DFT results

| Formula | Method | Result |
|---|---|---|
| O adsorbed on the Al/Mo/Al(111) sandwich structure | r²SCAN (VASP) | O adsorption energy at 1/4 ML -4.18 eV; O adsorption energy from 1/4 to 1/2 ML -4.49 eV; O adsorption energy from 1/2 to 1 ML -5.53 eV |
| O adsorbed on monolayer Pd on Ir(111) | BEEF-vdW (Quantum ESPRESSO, free layers: 2, k points: 12, layers: 4) | O adsorption energy at 1/4 ML -0.84 eV; O adsorption energy from 1/4 to 1/2 ML -0.14 eV |
| O/Re(0001) system at an applied strain of -2% | r²SCAN (our DFT code, free layers: 2, k points: 12, layers: 4) | O adsorption energy at 1/4 ML -3.67 eV; change in work function at 1/4 ML 0.03 eV |
| O/Rh(111) system at an applied strain of +3% | HSE06 (our DFT code, free layers: 2, k points: 12, layers: 4) | O adsorption energy at 1/4 ML -2.02 eV; change in work function at 1/4 ML 0.64 eV |
| O* on the Ni(111)-supported Co monolayer with -2% applied strain | the mean of r²SCAN and BEEF-vdW | O adsorption energy at 1/4 ML -2.49 eV; O adsorption energy from 1/4 to 1/2 ML -1.45 eV; O adsorption energy from 1/2 to 1 ML -0.63 eV; energy of swapping the top two layers under oxygen 0.079 eV/atom |
| O-covered Hf(0001) | the mean of r²SCAN and BEEF-vdW | O adsorption energy at 1/4 ML -6.23 eV; O adsorption energy from 1/4 to 1/2 ML -6.05 eV; O adsorption energy from 1/2 to 1 ML -5.31 eV; change in work function at 1/4 ML -0.29 eV; upright O vibration at 1/4 ML 447 cm⁻¹; energy of swapping the top two layers under oxygen 0.00 eV/atom |
| O/Pd(111) system at an applied strain of -3% | RPA (VASP) | O adsorption energy at 1/4 ML -1.03 eV; O adsorption energy from 1/4 to 1/2 ML -0.32 eV |
| atomic oxygen on an Ag monolayer on Au/Ag(111) at a strain of +0.5% | the mean of r²SCAN and BEEF-vdW | O adsorption energy at 1/4 ML -0.48 eV; energy of swapping the top two layers under oxygen 0.13 eV/atom |
| O/Ti(0001) system at an applied strain of +1% | BEEF-vdW (VASP, free layers: 3, k points: 12, layers: 7) | O adsorption energy at 1/4 ML -5.82 eV; change in work function at 1/4 ML -0.09 eV |
| O adsorbed on monolayer Mo on Ag(111) | BEEF-vdW (Quantum ESPRESSO, free layers: 2, k points: 12, layers: 4) | O adsorption energy at 1/4 ML -4.64 eV |
| O* on the Rh(111)-supported Ir monolayer with +6% applied strain | the mean of r²SCAN and BEEF-vdW | O adsorption energy at 1/4 ML -2.24 eV; O adsorption energy from 1/4 to 1/2 ML -1.44 eV; energy of swapping the top two layers under oxygen -0.24 eV/atom |
| oxygen on a monolayer of W on Ru(0001) at +1% strain | RPA (VASP, free layers: 2, k points: 12, layers: 4) | O adsorption energy at 1/4 ML -4.30 eV |
| oxygen on a monolayer of Ti on Ir on Pt(111) at +0.6% strain | HSE06 (VASP, free layers: 2, k points: 12, layers: 4) | O adsorption energy at 1/4 ML -7.28 eV; change in work function at 1/4 ML 0.48 eV |
| O adsorbed on monolayer Pd on Pt(111) | RPA (VASP, free layers: 2, k points: 12, layers: 4) | O adsorption energy at 1/4 ML -1.25 eV; O adsorption energy from 1/4 to 1/2 ML -0.66 eV |
| O* on the Tc(0001)-supported Ti monolayer with +4% applied strain | the mean of r²SCAN and BEEF-vdW | O adsorption energy at 1/4 ML -6.61 eV; energy of swapping the top two layers under oxygen 0.78 eV/atom |
| O adsorbed on monolayer Rh on Re/Ru(0001) under +3% strain | the mean of r²SCAN and BEEF-vdW | O adsorption energy at 1/4 ML -1.63 eV; change in work function at 1/4 ML 0.82 eV; energy of swapping the top two layers under oxygen -0.17 eV/atom |